Computed values

Compound & Symmetry & Case & Method & Remark & Result \\
\hline
tetragonal Br4FeK & P4/mmm, No. 123 & - & r2SCAN meta-GGA & doubtful & mh* (harmonic average over directions) 1.038 mₑ \\
K2PtC2 & P-3m1 & +1.8% shear strain between [11-20] and [1-100] & DFT (PBE) & doubtful & mh* (harmonic average over directions) 0.488 mₑ \\
cubic K2SnBr6 & Fm-3m & -1.6% biaxial strain in the (001) plane & DFT (PBEsol) & doubtful & mh* (harmonic average over directions) 0.956 mₑ \\
HfSi3O8 & P2/m & on the lattice of GeSi3O8 & DFT (PBE) & - & mh* (harmonic average over directions) 1.579 mₑ \\
trigonal ordered Ga0.5Al0.5N & P3m1, No. 156 & +2.4% biaxial strain in the (0001) plane, other dimensions held & DFT (PBEsol) & - & mh* (harmonic average over directions) 0.536 mₑ; strain energy 18.10 meV atom⁻¹; average in-plane normal stress (+ tensile, − compressive) 10.69 GPa \\
orthorhombic BeF4Pb & Pnma, No. 62 & - & rev-vdW-DF2 & doubtful & mh* (harmonic average over directions) 2.203 mₑ \\
monoclinic Ge2HfN8Si3 & Pm, No. 6 & - & DFT (PBEsol) & doubtful & mh* (harmonic average over directions) 1.388 mₑ \\
rhombohedral STeW & R3m, No. 160 & at 1 GPa & DFT-LDA & - & mh* (harmonic average over directions) 0.765 mₑ \\